Relaxed structures from a DFT study of interstitial Mg at the perfect screw dislocation in Si (Fd-3m)

They can include metastable forms and reference structures, such as a clean host or a free molecule. Learned potentials proposed many of the starting structures, and made any amorphous part.

The defect in the dipole's cell (MgSi576), relaxed in r2SCAN:
577
Lattice="20.3435 -18.8596 1.9249 19.8426 18.8596 -1.9245 0 0 15.3992" pbc="T T T"
Si 28.894 9.814 -0.959
Si 13.286 8.969 -0.691
Si 26.659 9.074 -0.737
Si 13.281 6.612 -0.626
Si 15.506 9.775 -0.553
Si 24.413 13.014 -0.577
Si 17.763 5.879 -0.462
Si 24.435 5.929 -0.537
Si 19.98 6.688 -0.452
Si 19.973 9.044 -0.495
Si 22.194 9.85 -0.537
Si 15.508 12.132 -0.52
Si 22.19 12.208 -0.485
Si 17.725 12.936 -0.445
Si 17.79 3.525 -0.321
Si 17.706 15.291 -0.313
Si 19.916 16.108 -0.291
Si 13.573 -0.453 0.05
Si 26.726 -0.365 0.04
Si 15.737 0.365 -0.028
Si 39.063 0.389 0.008
Si 19.853 18.46 -0.045
Si 5.599 0.443 0.082
Si 24.661 -3.5 0.407
Si 13.508 -2.812 0.361
Si 5.489 2.787 0.359
Si 34.536 3.484 0.388
Si 28.861 0.554 0.453
Si 32.317 2.676 0.526
Si 11.323 -3.701 0.644
Si 26.888 -2.699 0.56
Si 7.721 3.509 0.61
Si 11.31 -6.021 0.718
Si 7.714 5.884 0.705
Si 29.153 -6.666 0.845
Si 30.015 6.671 0.845
Si 29.15 -9.032 0.922
Si 30.022 9.03 0.92
Si 9.058 -6.686 1.042
Si 9.929 9.018 0.973
Si 9.929 6.653 1.052
Si 31.366 -5.892 1.18
Si 27.763 6.007 1.17
Si 12.164 9.765 1.189
Si 25.544 9.856 1.233
Si 31.361 -3.512 1.263
Si 27.71 3.686 1.271
Si 14.411 5.844 1.344
Si 25.547 12.219 1.297
Si 6.766 -2.663 1.378
Si 12.206 2.678 1.351
Si 16.632 6.648 1.438
Si 23.319 6.711 1.4
Si 16.627 9.004 1.388
Si 23.318 9.068 1.368
Si 18.847 9.809 1.43
Si 14.386 12.916 1.393
Si 4.546 -3.483 1.499
Si 33.592 -2.793 1.529
Si 25.536 2.8 1.538
Si 14.427 3.487 1.492
Si 21.1 5.908 1.479
Si 18.841 12.164 1.474
Si 21.058 12.972 1.463
Si 10.289 -0.549 1.604
Si 18.912 2.738 1.637
Si 21.121 3.552 1.614
Si 21.031 15.326 1.604
Si 33.516 -0.449 1.843
Si 25.509 0.447 1.85
Si 23.344 -0.38 1.92
Si 2.2 0.418 1.907
Si 12.408 0.354 1.884
Si 18.989 0.388 1.905
Si 35.731 0.365 1.923
Si 16.783 -0.43 1.955
Si 6.679 -0.338 2.029
Si 19.16 -16.119 2.18
Si 21.371 -15.304 2.202
Si 21.285 -3.538 2.212
Si 16.836 -2.783 2.187
Si 21.351 -12.949 2.333
Si 19.094 -6.698 2.34
Si 14.623 -3.589 2.291
Si 23.496 -2.722 2.262
Si 35.664 2.709 2.264
Si 4.364 3.576 2.285
Si 16.889 -12.214 2.373
Si 23.57 -12.147 2.409
Si 16.881 -9.857 2.424
Si 23.57 -9.789 2.442
Si 19.103 -9.054 2.382
Si 14.635 -5.944 2.42
Si 21.313 -5.892 2.352
Si 14.667 -13.015 2.465
Si 25.796 -6.627 2.519
Si 10.158 -2.773 2.512
Si 12.416 -9.09 2.621
Si 25.79 -8.983 2.581
Si 12.419 -6.742 2.63
Si 28.049 -3.495 2.596
Si 31.156 3.491 2.556
Si 28.032 -5.863 2.71
Si 8.816 2.868 2.656
Si 31.153 5.854 2.697
Si 8.713 0.562 2.932
Si 28.76 0.566 2.943
Si 28.894 9.831 2.898
Si 7.937 -5.866 3.034
Si 11.061 5.849 3.044
Si 32.514 -6.741 3.104
Si 28.904 2.883 3.096
Si 26.652 6.731 3.147
Si 26.66 9.085 3.137
Si 7.949 -3.497 3.154
Si 30.258 -2.77 3.216
Si 11.064 3.483 3.184
Si 13.286 6.633 3.227
Si 13.282 8.994 3.16
Si 24.433 5.941 3.325
Si 15.507 9.781 3.297
Si 22.192 9.843 3.308
Si 15.502 12.138 3.329
Si 24.412 13 3.263
Si 34.717 -3.588 3.447
Si 17.756 5.871 3.386
Si 19.975 6.68 3.394
Si 19.971 9.037 3.352
Si 22.189 12.2 3.36
Si 17.721 12.942 3.406
Si 3.398 -2.717 3.483
Si 15.564 2.7 3.475
Si 17.779 3.515 3.525
Si 24.434 3.587 3.46
Si 17.697 15.297 3.54
Si 36.93 -2.782 3.552
Si 22.23 2.774 3.564
Si 19.908 16.11 3.564
Si 3.243 -0.377 3.822
Si 36.894 -0.43 3.794
Si 26.73 -0.34 3.756
Si 15.609 0.358 3.831
Si 22.288 0.425 3.828
Si 39.095 0.388 3.841
Si 19.839 18.459 3.836
Si 13.384 -0.459 3.932
Si 20.102 -0.401 3.857
Si 5.409 0.437 3.9
Si 32.505 0.366 3.867
Si 22.497 -16.092 4.101
Si 18.037 -15.34 4.139
Si 17.955 -3.568 4.127
Si 20.166 -2.752 4.107
Si 24.64 -3.489 4.249
Si 13.495 -2.803 4.21
Si 30.397 -0.561 4.153
Si 5.475 2.795 4.211
Si 34.525 3.492 4.249
Si 18.013 -12.985 4.277
Si 24.691 -12.93 4.337
Si 20.233 -12.178 4.268
Si 20.225 -9.82 4.309
Si 15.759 -6.725 4.333
Si 22.442 -6.658 4.302
Si 17.977 -5.923 4.258
Si 13.543 -12.238 4.433
Si 15.761 -9.082 4.364
Si 22.448 -9.017 4.353
Si 24.664 -5.851 4.4
Si 26.857 -2.668 4.373
Si 32.302 2.689 4.389
Si 26.914 -12.151 4.508
Si 13.542 -9.886 4.5
Si 26.915 -9.796 4.522
Si 11.263 -3.525 4.458
Si 7.66 3.684 4.496
Si 11.269 -5.899 4.554
Si 7.673 6.002 4.571
Si 29.152 -6.687 4.698
Si 30.017 6.659 4.686
Si 29.144 -9.046 4.769
Si 9.933 9.022 4.824
Si 30.022 9.021 4.763
Si 9.053 -6.665 4.901
Si 9.925 6.665 4.897
Si 31.404 -6.023 5.016
Si 27.792 5.918 5.025
Si 31.417 -3.703 5.084
Si 27.787 3.557 5.112
Si 12.165 9.766 5.062
Si 25.532 9.875 5.086
Si 6.776 -2.695 5.199
Si 12.217 2.649 5.229
Si 14.41 5.834 5.194
Si 16.628 9.001 5.236
Si 23.311 9.077 5.219
Si 25.534 12.229 5.154
Si 4.555 -3.502 5.338
Si 14.435 3.471 5.348
Si 21.093 5.913 5.33
Si 16.632 6.642 5.289
Si 23.308 6.723 5.25
Si 18.85 9.808 5.278
Si 18.846 12.165 5.32
Si 14.385 12.911 5.251
Si 21.066 12.974 5.31
Si 33.601 -2.812 5.378
Si 25.568 2.798 5.378
Si 21.043 15.331 5.45
Si 8.694 0.532 5.454
Si 18.901 2.74 5.486
Si 21.108 3.559 5.465
Si 33.667 -0.455 5.698
Si 6.574 -0.371 5.734
Si 18.971 0.388 5.731
Si 25.638 0.452 5.676
Si 16.782 -0.433 5.759
Si 23.431 -0.37 5.769
Si 2.201 0.415 5.81
Si 35.832 0.361 5.77
Si 12.306 0.324 5.879
Si 19.17 -16.122 6.026
Si 21.381 -15.312 6.048
Si 16.829 -2.783 6.028
Si 14.619 -3.593 6.136
Si 21.29 -3.529 6.065
Si 23.504 -2.712 6.117
Si 35.679 2.702 6.104
Si 4.36 3.574 6.142
Si 21.358 -12.957 6.182
Si 16.887 -12.209 6.225
Si 19.103 -9.049 6.234
Si 19.096 -6.693 6.193
Si 21.315 -5.886 6.204
Si 14.665 -13.011 6.323
Si 23.576 -12.154 6.259
Si 16.882 -9.853 6.276
Si 23.569 -9.798 6.291
Si 14.636 -5.947 6.261
Si 12.41 -9.086 6.443
Si 25.796 -9.018 6.424
Si 12.412 -6.729 6.432
Si 25.788 -6.656 6.361
Si 28.006 -3.507 6.409
Si 8.824 2.754 6.363
Si 31.127 3.487 6.426
Si 10.168 -2.882 6.505
Si 31.139 5.854 6.549
Si 28.012 -5.873 6.55
Si 30.382 -0.589 6.647
Si 28.893 9.818 6.743
Si 10.271 -0.577 6.782
Si 7.921 -5.861 6.893
Si 30.254 -2.894 6.923
Si 11.044 5.846 6.888
Si 32.513 -6.744 6.994
Si 7.92 -3.496 7.033
Si 28.904 2.795 7.034
Si 11.032 3.478 7.007
Si 26.647 6.732 6.96
Si 13.287 8.966 7.01
Si 26.657 9.08 6.968
Si 13.281 6.611 7.075
Si 15.507 9.772 7.146
Si 24.414 13.012 7.125
Si 17.763 5.88 7.239
Si 24.429 5.945 7.162
Si 19.98 6.689 7.249
Si 19.973 9.045 7.205
Si 22.195 9.851 7.162
Si 15.508 12.129 7.178
Si 22.191 12.208 7.215
Si 34.711 -3.594 7.303
Si 3.418 -2.719 7.324
Si 15.581 2.708 7.335
Si 24.436 3.596 7.287
Si 17.725 12.934 7.254
Si 36.921 -2.785 7.411
Si 22.231 2.775 7.402
Si 17.79 3.526 7.383
Si 17.705 15.289 7.385
Si 19.915 16.107 7.408
Si 32.4 0.317 7.574
Si 22.273 0.422 7.644
Si 3.377 -0.375 7.682
Si 20.073 -0.4 7.692
Si 26.647 -0.376 7.693
Si 36.87 -0.437 7.686
Si 15.74 0.366 7.674
Si 39.06 0.386 7.712
Si 19.852 18.458 7.657
Si 13.575 -0.452 7.751
Si 5.601 0.442 7.782
Si 28.761 0.57 7.852
Si 22.492 -16.091 7.963
Si 18.045 -15.337 7.982
Si 17.947 -3.563 7.976
Si 20.158 -2.751 7.954
Si 18.017 -12.984 8.123
Si 20.235 -12.178 8.113
Si 17.97 -5.919 8.108
Si 24.643 -3.506 8.096
Si 13.509 -2.811 8.061
Si 5.489 2.787 8.06
Si 34.527 3.471 8.084
Si 24.692 -12.931 8.196
Si 20.227 -9.823 8.157
Si 15.756 -9.08 8.215
Si 22.447 -9.019 8.2
Si 15.75 -6.723 8.184
Si 22.44 -6.663 8.151
Si 24.663 -5.865 8.245
Si 26.862 -2.699 8.241
Si 32.309 2.644 8.2
Si 13.529 -12.227 8.284
Si 13.527 -9.863 8.347
Si 11.324 -3.7 8.345
Si 7.721 3.509 8.309
Si 26.908 -12.132 8.407
Si 26.911 -9.783 8.398
Si 11.311 -6.019 8.418
Si 7.714 5.883 8.405
Si 29.146 -6.679 8.541
Si 30.018 6.671 8.541
Si 29.147 -9.041 8.619
Si 30.025 9.03 8.618
Si 9.058 -6.683 8.743
Si 9.928 9.016 8.673
Si 9.928 6.652 8.752
Si 31.37 -5.933 8.871
Si 31.365 -3.571 8.942
Si 27.746 3.679 8.935
Si 27.767 6.002 8.867
Si 12.164 9.761 8.893
Si 25.546 9.856 8.938
Si 14.411 5.846 9.047
Si 25.547 12.219 9.001
Si 6.766 -2.663 9.078
Si 12.206 2.679 9.052
Si 16.632 6.649 9.139
Si 23.319 6.718 9.102
Si 16.627 9.005 9.089
Si 23.317 9.074 9.071
Si 18.848 9.81 9.131
Si 14.386 12.91 9.092
Si 4.547 -3.485 9.2
Si 33.582 -2.811 9.229
Si 25.552 2.827 9.214
Si 14.426 3.488 9.194
Si 21.102 5.912 9.182
Si 18.841 12.164 9.174
Si 21.058 12.971 9.163
Si 10.29 -0.548 9.304
Si 18.917 2.74 9.341
Si 21.127 3.556 9.317
Si 21.031 15.325 9.304
Si 33.468 -0.469 9.526
Si 25.486 0.481 9.512
Si 23.337 -0.378 9.616
Si 2.2 0.417 9.607
Si 12.409 0.355 9.585
Si 18.988 0.39 9.612
Si 35.696 0.353 9.615
Si 16.783 -0.429 9.66
Si 6.68 -0.338 9.729
Si 19.159 -16.122 9.88
Si 21.37 -15.306 9.902
Si 21.284 -3.537 9.911
Si 16.837 -2.782 9.889
Si 21.349 -12.952 10.033
Si 19.093 -6.699 10.04
Si 14.624 -3.588 9.992
Si 23.496 -2.72 9.958
Si 35.654 2.698 9.96
Si 4.364 3.576 9.986
Si 16.884 -12.22 10.071
Si 23.568 -12.15 10.109
Si 16.879 -9.861 10.123
Si 23.567 -9.793 10.142
Si 19.101 -9.056 10.082
Si 14.636 -5.943 10.121
Si 21.312 -5.892 10.051
Si 14.66 -13.025 10.16
Si 25.789 -6.637 10.214
Si 10.159 -2.772 10.212
Si 31.166 3.468 10.239
Si 12.417 -9.09 10.321
Si 25.787 -8.99 10.279
Si 12.421 -6.741 10.33
Si 28.023 -3.515 10.269
Si 28.809 0.486 10.343
Si 28.024 -5.877 10.406
Si 8.816 2.868 10.357
Si 31.154 5.836 10.386
Si 8.714 0.562 10.633
Si 28.897 9.83 10.597
Si 7.938 -5.865 10.735
Si 11.061 5.851 10.745
Si 32.514 -6.748 10.808
Si 28.922 2.814 10.752
Si 26.659 6.721 10.844
Si 26.666 9.079 10.841
Si 7.95 -3.496 10.855
Si 30.241 -2.836 10.866
Si 11.063 3.484 10.885
Si 13.285 6.636 10.931
Si 13.28 8.998 10.866
Si 24.436 5.944 11.025
Si 15.506 9.783 10.998
Si 22.192 9.844 11.011
Si 15.502 12.139 11.031
Si 24.411 13.002 10.964
Si 34.716 -3.596 11.145
Si 24.455 3.592 11.149
Si 17.756 5.873 11.087
Si 19.975 6.682 11.096
Si 19.971 9.038 11.054
Si 22.188 12.2 11.062
Si 17.72 12.943 11.106
Si 36.927 -2.786 11.249
Si 3.398 -2.717 11.182
Si 15.565 2.7 11.175
Si 17.78 3.517 11.226
Si 17.696 15.298 11.239
Si 26.752 -0.393 11.345
Si 22.247 2.775 11.263
Si 19.907 16.11 11.262
Si 3.244 -0.376 11.522
Si 36.875 -0.433 11.486
Si 15.607 0.358 11.533
Si 22.3 0.425 11.53
Si 39.082 0.386 11.536
Si 19.835 18.46 11.53
Si 13.383 -0.458 11.633
Si 20.109 -0.401 11.563
Si 32.477 0.342 11.576
Si 5.41 0.438 11.6
Si 30.368 -0.639 11.693
Si 22.497 -16.093 11.801
Si 18.03 -15.347 11.837
Si 17.957 -3.568 11.828
Si 20.17 -2.753 11.808
Si 24.644 -3.496 11.943
Si 13.495 -2.803 11.91
Si 5.475 2.796 11.911
Si 34.518 3.48 11.948
Si 18.009 -12.99 11.975
Si 24.691 -12.93 12.037
Si 20.229 -12.181 11.967
Si 20.224 -9.823 12.009
Si 15.759 -6.728 12.033
Si 22.443 -6.659 12.001
Si 17.978 -5.924 11.958
Si 13.541 -12.248 12.131
Si 15.76 -9.085 12.064
Si 22.447 -9.018 12.052
Si 24.668 -5.857 12.099
Si 26.869 -2.692 12.072
Si 32.292 2.675 12.088
Si 26.914 -12.15 12.209
Si 13.54 -9.893 12.199
Si 26.916 -9.795 12.222
Si 11.262 -3.525 12.159
Si 7.66 3.686 12.196
Si 11.27 -5.9 12.254
Si 7.673 6.005 12.271
Si 29.153 -6.685 12.397
Si 30.036 6.654 12.382
Si 29.145 -9.044 12.47
Si 9.933 9.027 12.525
Si 30.024 9.018 12.461
Si 9.054 -6.666 12.601
Si 9.925 6.668 12.597
Si 31.403 -6.015 12.718
Si 27.814 5.92 12.726
Si 31.417 -3.691 12.775
Si 27.816 3.538 12.827
Si 12.161 9.78 12.767
Si 25.533 9.874 12.785
Si 6.776 -2.694 12.899
Si 12.216 2.649 12.929
Si 14.41 5.834 12.894
Si 16.628 9.002 12.937
Si 23.312 9.073 12.922
Si 25.534 12.228 12.853
Si 4.554 -3.501 13.038
Si 14.434 3.471 13.047
Si 21.095 5.912 13.029
Si 16.631 6.644 12.989
Si 23.312 6.717 12.953
Si 18.849 9.81 12.978
Si 18.845 12.167 13.02
Si 14.387 12.916 12.953
Si 21.065 12.976 13.011
Si 33.604 -2.815 13.076
Mg 28.484 0.765 13.093
Si 25.579 2.793 13.076
Si 21.041 15.332 13.149
Si 8.694 0.532 13.154
Si 18.906 2.739 13.183
Si 21.115 3.557 13.161
Si 33.656 -0.46 13.406
Si 6.574 -0.37 13.433
Si 18.973 0.388 13.432
Si 25.674 0.437 13.359
Si 16.783 -0.434 13.459
Si 23.445 -0.393 13.463
Si 2.199 0.417 13.506
Si 35.825 0.36 13.467
Si 12.303 0.324 13.579
Si 19.166 -16.123 13.724
Si 21.379 -15.313 13.747
Si 16.83 -2.784 13.728
Si 14.619 -3.594 13.835
Si 21.295 -3.531 13.766
Si 23.518 -2.729 13.82
Si 35.677 2.701 13.805
Si 4.36 3.576 13.841
Si 21.357 -12.956 13.881
Si 16.884 -12.215 13.924
Si 19.102 -9.051 13.934
Si 19.097 -6.694 13.893
Si 21.318 -5.888 13.904
Si 14.661 -13.02 14.022
Si 23.577 -12.152 13.959
Si 16.88 -9.857 13.975
Si 23.572 -9.795 13.991
Si 14.636 -5.948 13.961
Si 12.412 -9.089 14.142
Si 25.8 -9.013 14.125
Si 12.412 -6.731 14.131
Si 25.796 -6.649 14.062
Si 28.015 -3.493 14.111
Si 8.824 2.755 14.063
Si 31.152 3.487 14.124
Si 10.167 -2.882 14.205
Si 28.022 -5.863 14.251
Si 31.146 5.855 14.255
Si 10.27 -0.577 14.482
Si 30.437 -0.528 14.49
Si 7.921 -5.861 14.592
Si 30.264 -2.854 14.611
Si 11.045 5.846 14.587
Si 32.508 -6.723 14.703
Si 7.919 -3.496 14.733
Si 11.032 3.479 14.706
Si 26.651 6.723 14.658
Si 28.959 2.79 14.836
Si 34.716 -3.59 15.003
Si 3.416 -2.717 15.023
Si 15.582 2.706 15.032
Si 24.443 3.574 14.996
Si 36.925 -2.782 15.111
Si 22.232 2.77 15.1
Si 22.291 0.419 15.343
Si 32.451 0.358 15.312
Si 3.374 -0.374 15.379
Si 20.085 -0.404 15.385
Si 36.875 -0.433 15.381
Si 22.491 -16.089 15.661
Si 18.043 -15.338 15.681
Si 17.948 -3.564 15.674
Si 20.161 -2.753 15.653
Si 18.017 -12.984 15.822
Si 20.235 -12.177 15.812
Si 17.97 -5.92 15.807
Si 24.694 -12.928 15.896
Si 20.228 -9.821 15.856
Si 15.756 -9.081 15.915
Si 22.45 -9.017 15.9
Si 15.75 -6.724 15.883
Si 22.446 -6.659 15.852
Si 24.672 -5.86 15.947
Si 13.535 -12.228 15.985
Si 13.528 -9.864 16.047
Si 26.909 -12.128 16.107
Si 26.915 -9.777 16.1
